Calculated properties

1. an O vacancy in amorphous In-Ga oxide (In:Ga = 3:1), 180-atom sample no. 6: HISS + transition-state theory with r2SCAN prefactors (remark: a learned potential made the glass; not checked against measurements; corrected for the glass's own relaxation) log10 of the diffusion prefactor in cm²/s (charge +2, 100 to 400 °C) -1.5
2. interstitial hydrogen in amorphous indium gallium zinc oxide (In:Ga:Zn = 1:3:6), 154-atom supercell, sample 1: DD-PBE0 + transition-state theory with r2SCAN prefactors (remark: a learned potential made the glass; the activation energy is too high, to judge by measurements) log10 of the diffusion prefactor in cm²/s (charge +1, 100 to 400 °C) -1.6
3. oxygen vacancy (V_O) in amorphous indium zinc oxide with In:Zn = 1:1, 162-atom supercell, sample 7: HISS + transition-state theory with r2SCAN prefactors (remark: a learned potential made the glass; not checked against measurements; corrected for the glass's own relaxation) log10 of the diffusion prefactor in cm²/s (charge +2, 100 to 400 °C) -1.6